Computed values

| compound | symmetry | case | theory | remark | result |
|---|---|---|---|---|---|
| clean (100) facet of the cubic polymorph of TaN (distorted structure) | - | surface Ta atom (bonded to 5 N, and to In of the adsorbate; 0.7 Å below the adsorbate-free surface's top heavy atom) beside reacted InCl3 (split into Cl2In (on Ta) and Cl (on Ta)), surface coverage 0.65 nm⁻² | r²SCAN ΔSCF on r²SCAN+rVV10 geometries | its lab check passed, but had no case like this; the thin slab distorts; the surface is metastable, as it has a lower form; the slab is probably too thin, so it may be 0.4 eV off; its calibration, in a metal, may not carry over; other products may be lower | Ta 4f7/2 binding energy (referenced to the Fermi level, calibrated to one measured line) 23.85 eV |
| an extra Ir atom in borosilicate glass with four B to 15 Si | - | charge +3, Fermi level at mid-gap, mean over cells' lowest sites | r²SCAN+rVV10 on r²SCAN geometries | not checked against measurements; the glass is a bond-switching model | solution energy referenced to bulk Ir 11.88 eV; solution energy referenced to the isolated Ir atom 4.30 eV |
| gaseous SiBrI3 | - | - | ωB97X-D3(BJ) | - | dipole moment 0.36 D |
| reaction SiCl2F* → SiClF* + Cl* on Si-terminated ZrSi2(021) (axes c < a < b) | - | - | r²SCAN+rVV10//rev-vdW-DF2 | the same calculation in rev-vdW-DF2 missed its lab check; the saddle has no imaginary mode on a rigid slab; the barrier may be too low, as DFT didn't follow the whole path | Ea from the adsorbed reactant 0.57 eV |
| wurtzite ZnO | P63mc | Ag on Zn's site next to N on O's site, charge 0, C1 symmetry | HSE06 at r²SCAN's lattice | - | mean N–Zn distance over 3 neighbors of the defect N atom in a 72-site cell with one k-point 2.004 angstrom |
| amorphous InGaZnO_x (In/Ga/Zn molar ratio 1/1/2) | - | O atom (bonded to 2 In and 2 Zn; 3.01 Å from the defect) at interstitial H (charge -1; as a hydroxyl; nearest metals Zn at 2.5 Å, Zn at 2.6 Å, Zn at 2.6 Å, Zn at 2.6 Å and In at 2.7 Å) | r²SCAN | such values missed their lab check; a learned potential made the glass; it may ionize in a larger cell; metals trap two of the electrons, and in HSE06 such forms are almost never as stable as charge +1; includes a lasting rearrangement of the glass | oxygen-17 quadrupolar coupling C_Q 2.10 MHz; quadrupole asymmetry parameter η 0.42 |
| amorphous oxide of Ga and Zn in the atomic ratio 1:5 | - | O atom (bonded to 4 Zn; 3.10 Å from the defect) at interstitial H (charge +1; as a hydroxyl; nearest metals Zn at 2.4 Å, Ga at 2.5 Å, Zn at 2.6 Å, Ga at 2.6 Å and Zn at 2.8 Å) | HSE06 on r²SCAN geometries | such values missed their lab check; a learned potential made the glass | oxygen-17 quadrupolar coupling C_Q -2.12 MHz |
| low-cristobalite SiO2 (101) facet terminated by single silanols at 4.9/nm² | - | C atom (in C4H10GaO3; bonded to 2 H, O and C) of the adsorbed product of the step O-GaEt2* + O3 → O-GaEt(CH2CH2-OOOH)* (earlier: GaEt3 binds at O-H and loses Et as C2H6), surface coverage 0.61 nm⁻² | HSE06 ΔSCF on r²SCAN+rVV10 geometries | not checked against measurements; the product may have lower forms | C 1s core-level shift with respect to C bound to 3 H and one C in gas-phase triethylgallium 1.40 eV |
| amorphous oxide of In and Ga in the atomic ratio 1:2 | - | O atom (bonded to 2 In and 2 Ga; 2.30 Å from the defect) at an O vacancy holding one H (charge +1; as H on metal; the missing O was bonded to 1 In and 3 Ga; nearest metals Ga at 1.9 Å, Ga at 1.9 Å, Ga at 2.2 Å, In at 2.3 Å and Ga at 3.4 Å) | r²SCAN | such values missed their lab check; a learned potential made the glass | oxygen-17 quadrupolar coupling C_Q -2.60 MHz; quadrupole asymmetry parameter η 0.77 |
| bixbyite In2O3 | Ia-3 | interstitial Ni, charge +4 | r²SCAN | - | Ni self-force constant along the softest principal axis 30.1 eV/Å²; middle eigenvalue of the on-site force-constant matrix of Ni 32.9 eV/Å²; maximum principal value of the onsite force-constant tensor Φii of the nickel atom 32.9 eV/Å² |
| Mg3CdTe4 | #215 | Na_Cd, ordered phase of the alloy | r²SCAN+rVV10 with HSE06 band edges + a polaron self-interaction correction | spin-orbit coupling matters here, and is left out; not converged with the cell's size; the host's gap may be too narrow; this method missed its lab check | charge-state transition level (−/0) referenced to the VBM 0.67 eV; charge-state transition level (−/0) under the CBM 2.08 eV |
| IrSi | #62 | interstitial tin (Sn_i) diffusion, lattice parameters b < a < c | r²SCAN | - | Bader charge of Sn in the lowest-energy configuration 0.96 e; Sn magnetic moment in the lowest-energy configuration 0 Bohr magnetons; defect relaxation volume in the ground state 23.8 Å³; shortest Sn-Ir distance in the lowest-energy state 2.62 angstrom; shortest Sn-Si distance in the lowest-energy state 2.83 angstrom |
| short-circuited ZrB2(0001)/Al0.75Y0.25N(0001)/ZrB2(0001) capacitor with a wurtzite film and B-terminated electrodes | - | 8 cation planes thick, ordered alloy with zigzag chains of the rarer cation, AlB2-type ZrB2 strained to fit the film, abrupt single-domain model, at the interface that the polarization points away from | r²SCAN+rVV10 | not checked against measurements; the electrode is strained by up to 5.6% | areal number density of film Y to electrode Zr contacts 2.7 per nm²; minimum d(Y–Zr) across the interface (film Y, electrode Zr) 3.66 angstrom; average length of interfacial contacts between Y atoms of the film and Zr atoms of the electrode 3.66 angstrom |
| amorphous InGaZnO_x (In/Ga/Zn molar ratio 2/1/3) | - | Zn atom (neighbours O at 1.90, 1.98, 1.99 and 2.04 Å; nearest metal Zn at 2.82 Å; 2.39 Å from the defect) at an O vacancy (charge +2; the missing O was bonded to 2 In and 1 Zn; nearest metals Zn at 2.4 Å, Zn at 2.6 Å, In at 2.7 Å, In at 3.0 Å and In at 3.1 Å) | LAK ΔSCF on r²SCAN geometries | not checked against measurements; a learned potential made the glass; without the cell's charged background, about 0.2 eV higher per unit of positive charge | EB(Zn 2p) − ⟨EB(Zn 2p, defect-free film)⟩ 0.69 eV |
| ligand redistribution NiHCl(g) + BH3(g) → NiH2(g) + BH2Cl(g) | - | - | collision-limit rate theory on PW6B95-D3(BJ)//ωB97X-D3(BJ) | not checked against measurements; no saddle was found, and the real rate may be far lower; a ground state's spin is unsure; the pair may be trapped as a complex | upper-bound log₁₀[k∞(100 °C)/(cm³ molec⁻¹ s⁻¹)] -16.1; upper-bound log₁₀[k∞(200 °C)/(cm³ molec⁻¹ s⁻¹)] -14.7; upper-bound log₁₀[k∞(300 °C)/(cm³ molec⁻¹ s⁻¹)] -13.7; upper-bound log₁₀[k∞(400 °C)/(cm³ molec⁻¹ s⁻¹)] -13.0 |
| interstitial O near the interface of SiO2 on Si3N4 | - | 1.5 Å into the amorphous Si3N4 from interface 2, bonded to 3 Si at charge +2, bonded to 2 Si at charge -2, Fermi level at the VBM of amorphous Si3N4, against O2 molecules | HISS | one site in one model; includes a wider rearrangement of the stack; the defect moves or rebonds away from this site; not checked against measurements | ΔHf (q = +2) -1.18 eV; ΔHf (q = +1) -1.03 eV |
| SiH4(ads) on NiSi2(111) (Si-term., 7.8 CO/nm² preadsorbed) | - | 1.15 nm² surface supercell | optB88-vdW//rev-vdW-DF2 | the same calculation in rev-vdW-DF2 missed its lab check on clean surfaces; the surface itself rearranges; the layer rearranges into a lower form than its reference; an adsorbed state may be short-lived; the layer has a lower arrangement that the search missed; the layer is metastable | chemisorption or physisorption energy (negative if bound) -0.42 eV; change in adsorbate binding energy from the clean surface (positive = weakened, negative = strengthened) -0.16 eV |
| reaction CH3OH* → CH3O* + H* on Ru(10-15) precovered with 1.2 DMPD per nm² | - | 1.69 nm² cell, dmpd: 2,4-dimethylpentadienyl | harmonic transition-state theory on rev-vdW-DF2 | this method missed its lab check on clean surfaces' barriers | log10 of the forward rate coefficient in s⁻¹ at 200 °C 10.3; log10 of the forward rate coefficient in s⁻¹ at 300 °C 10.8; log10 of the forward rate coefficient in s⁻¹ at 400 °C 11.1; log10 of the reverse rate coefficient in s⁻¹ per surface site at 300 °C, for unit coverages of the reacting species 3.4 |
| adsorbed O atom on ScSi(010) with Sc termination | - | c shortest, b longest, 1.7 O atoms per nm², ground-state site | r²SCAN+rVV10 on rescaled rev-vdW-DF2 geometries | the same calculation in rev-vdW-DF2 missed its lab check on pure metals | O adsorption energy E_ads referenced to gas-phase H2O minus H2 (negative values are exothermic) -1.47 eV |
| hydroxyl-covered monoclinic HfO2(001) with a bridging OH density of 7.6 × 10¹⁴ cm⁻² | - | N atom (in C4H12HfN2; bonded to 2 C and Hf) of the adsorbed product of the step O-H* + O-Hf(NMe2)3* → (O)2Hf(NMe2)2* + HNMe2 (earlier: Hf(NMe2)4 binds at O-H and loses NMe2 as HNMe2), surface coverage 0.95 nm⁻² | HSE06 ΔSCF on r²SCAN+rVV10 geometries | not checked against measurements; the product may have lower forms | N 1s XPS peak shift in binding energy, with N bonded to 2 C and one Hf in vapor-phase Hf(NMe2)4 set to zero -0.04 eV |
| gas-phase dissociative ionization e⁻ + VO(OEt)3 → V(OEt)3⁺ + O + 2 e⁻ | - | - | B2GP-PLYP-D3(BJ)//ωB97X-D3(BJ) | not checked against measurements | thermodynamic energy threshold E_thr at 0 K 13.04 eV |
| H-adsorbed Au(100) (θ = 23.8 H/nm², initially adsorbate-free surface) | - | reaction H(g) → H(surface), surface unit cell of 1.34 nm² | rev-vdW-DF2//r²SCAN+rVV10 | r2SCAN+rVV10 missed its lab check; a rebuilt layer, which a real surface needn't reach | mean energy change of the reaction on going from zero to this coverage -2.13 eV |
| amorphous InGaZnO_x (In/Ga/Zn molar ratio 1/3/6) | - | O atom (bonded to 1 Ga and 2 Zn; 3.14 Å from the defect) at an O vacancy holding one H (charge +1; as H on metal; the missing O was bonded to 1 Ga and 3 Zn; nearest metals Ga at 1.8 Å, Zn at 2.0 Å, Zn at 2.3 Å, Zn at 2.8 Å and Ga at 3.4 Å) | LAK on r²SCAN geometries | such values missed their lab check; a learned potential made the glass | oxygen-17 quadrupolar coupling C_Q 5.00 MHz |
| cubic Sc2O3 | #206 | nearest-neighbor Vac_Sc–N_O pair, C1 geometry, q = +4 | PBEsol at r²SCAN's lattice | - | average distance between the defect N atom and 2 neighboring O atoms 1.244 angstrom |